Calculated properties

Li₅Ni₃Ti₂O₁₀ (space group P1̄, no. 2) by r²SCAN+U → conduction-band effective mass 3.00 mₑ
Tm₄Si₂O₇S₃ (space group I4₁/amd, no. 141) by HSE06 (remark: 4f levels left out) → calculated band-gap energy 3.65 eV
Sr₂PtAu₃Sn₄ (space group P4̄m2, no. 115) by r2SCAN → Sr-4d N(EF) per eV per Sr atom 0.42, Pt-5d N(EF) per eV per Pt atom 0.38, Au-5d N(EF) per eV per Au atom 0.11, Sn-5s N(EF) per eV per Sn atom 0.084, Sn-5p N(EF) per eV per Sn atom 0.50
Ti₃Nb₂Co₂ (space group C2/m, no. 12) by r2SCAN → volume per atom 15.4 A^3/atom
Ti₂Nb₂Ni₂C (space group I4̄m2, no. 119) by r2SCAN → Ti-3d N(EF) per eV per Ti atom 0.95, Nb-4d N(EF) per eV per Nb atom 1.08, Ni-3d N(EF) per eV per Ni atom 0.71, C-2p N(EF) per eV per C atom 0.088
AuInTe₂ (space group Pbcn, no. 60) by r²SCAN+rVV10 → occupied Te 5s band center relative to the valence band maximum -10.77 eV, Te 5p orbital occupancy per atom 4.3, occupied Te 5p band center relative to the valence band maximum -2.34 eV
MnSO4 (space group Cmcm) by HSE06 → calculated direct band gap 6.15 eV
NpOsPN (space group P4/nmm, no. 129) by r2SCAN → wavelength of the reflectance dip 460 nm, R_min at the reflectivity dip 35 %
NaCo2As3O10 (space group P-1) by r²SCAN+U → dE_g/dP 9.0 meV/GPa, calculated ∂Eg/∂(ln V) -0.62 eV, calculated volume deformation potential of the minimum direct band gap -0.62 eV, d ln M/d ln V 0.01, incompressibility K 68.9 GPa
Mg₂HfTiN₄ (space group P2/m, no. 10) by HSE06 → calculated band-gap energy 1.56 eV
Ag3GeF6 (space group Pnnm) by r2SCAN → net magnetization 0.00 μB/atom
Sr₁₀CuFe₄O₂₀ (space group I4/m, no. 87) by HSE06 → calculated band-gap energy 0.00 eV
FrNaH2 (space group P4/nmm) by r2SCAN → energy separation between the two highest valence bands 0.80 eV
TaRu₃ (space group Pm3̄m, no. 221) by r2SCAN → wavelength of the reflectance dip 530 nm, R_min at the reflectivity dip 49 %
VRh₆Pt (space group P4/mmm, no. 123) by r2SCAN → modulus of elasticity in shear 148 GPa, Young's modulus 376 GPa, Poisson's ratio 0.27, ρ 13 g/cm^3, incompressibility K 278 GPa, AU 0.31
Zr₄AuAs (space group P4/mcc, no. 124) by r2SCAN → main component Vzz of the EFG tensor at Zr 4.44 ×10²¹ V/m², electric field gradient asymmetry η at the zirconium nucleus 0.03, abs(CQ) for Zr 18.9 MHz, max. NQR freq. (Zr) 5.67 MHz, main component Vzz of the EFG tensor at As 17.6 ×10²¹ V/m², electric field gradient asymmetry η at the arsenic nucleus 0.00
As₄S₅ (space group P2₁/m, no. 11) by r²SCAN+rVV10 → 44 component of the elastic stiffness tensor in Voigt notation 11.2 GPa, 55 component of the elastic stiffness tensor in Voigt notation 12.6 GPa, 66 component of the elastic stiffness tensor in Voigt notation 8.9 GPa, 15 component of the elastic stiffness tensor in Voigt notation -0.9 GPa, 25 component of the elastic stiffness tensor in Voigt notation 1.9 GPa, 35 component of the elastic stiffness tensor in Voigt notation -1.9 GPa
NiRh2Zn8 (space group Immm) by r2SCAN → Bader partial charge averaged over Ni sites -0.34 e, Bader partial charge averaged over Rh sites -0.79 e, Bader partial charge averaged over Zn sites 0.24 e
Ca₃AtCl₅ (space group Cmmm, no. 65) by r²SCAN+rVV10 → calculated direct band gap 4.05 eV, calculated band gap with SOC 3.47 eV, calculated lowest direct bandgap including spin-orbit interaction 3.47 eV
Sc₂HfCu₃ (space group Cmmm, no. 65) by r2SCAN → plasma frequency 4.46 eV, Fermi-surface rms average of vF 4.15 ×10⁵ m/s, ρλ 10.8 ×10⁻¹⁶ Ω m², lowest Drude plasma frequency 4.21 eV, largest principal plasma frequency 4.81 eV, best-axis ρλ 9.92 ×10⁻¹⁶ Ω m²
EuGa4 (space group I4/mmm) by r2SCAN → ε″ (interband, 3 eV) 23, ε″ (interband, 5 eV) 6.4
Y₂Ru₂In₃ (space group C2/m, no. 12) by r2SCAN → D(EF) 0.56 per eV per atom
Sr₂MgGa (space group Fm3̄m, no. 225) by r2SCAN → modulus of elasticity in shear 17.6 GPa, Young's modulus 43.2 GPa, Poisson's ratio 0.23, ρ 3.47 g/cm^3, incompressibility K 26.3 GPa, AU 1.5
BaB₂O₄ (space group R3c, no. 161) by r²SCAN+SOC → valence-band spin splitting 0.00 meV, conduction-band spin splitting Δc 0.00 meV